CuZrTaS5 [P21/m] / r2SCAN+rVV10, averaged at 300 K / average hole effective mass 1.32 m_0
GaTeBr [Pnnm, No. 58] / r2SCAN+rVV10, averaged at 300 K / average hole effective mass 0.80 m_0
Sr2GeP4 [I-42d, No. 122] / r2SCAN, averaged at 300 K / average hole effective mass 1.622 m_0
SrTl2O2 [R-3m, No. 166] / r2SCAN+rVV10, averaged at 300 K / average hole effective mass 0.86 m_0
LiCaFeAs2 [Cmc21] / r2SCAN, averaged at 300 K / average hole effective mass 0.79 m_0
elpasolite ScNaCs2Cl6 / r2SCAN+rVV10, averaged at 300 K / average hole effective mass 2.33 m_0
half-Heusler LiMgSb [F-43m] / r2SCAN, averaged at 300 K / average hole effective mass 0.41 m_0
hexagonal CdS / r2SCAN, averaged at 300 K / average hole effective mass 1.24 m_0; vs measured: hole mass 0.8 m_e (300 K)
Zr2In7Se6Cl9 [P-6, No. 174] / a calculation of effective masses (r2SCAN on HSE06+D3's structure, without spin-orbit coupling) / average hole effective mass 7.51 m_0 / conduction-band density of states effective mass 0.82 m_0 / minimum directional electron effective mass 1.00 m_0 / largest principal value of the conduction-band effective mass tensor 2.07 m_0 / splitting between the lowest and next conduction bands at the conduction band minimum 0.30 eV / density of states effective mass of holes mdh 9.55 m_0
SbAs3Te6 [P3m1, No. 156] / r2SCAN, averaged at 300 K / average hole effective mass 0.35 m_0
BiIrTi [F-43m, No. 216] / r2SCAN+D4, averaged at 300 K / average hole effective mass 0.89 m_0
Ta3InCa2O10 [P4/mmm, No. 123] / r2SCAN, averaged at 300 K / average hole effective mass 1.74 m_0
ZrGeTe3Se [P21/m] / r2SCAN+rVV10, averaged at 300 K / average hole effective mass 0.57 m_0
SrCaPb2S4 [P4/nmm] / r2SCAN, averaged at 300 K / average hole effective mass 0.30 m_0
TiCrAgS4 [P2/m, No. 10] / r2SCAN+rVV10, averaged at 300 K / average hole effective mass 0.31 m_0
ScCdAgI6 [P312, No. 149] / r2SCAN+rVV10, averaged at 300 K / average hole effective mass 0.82 m_0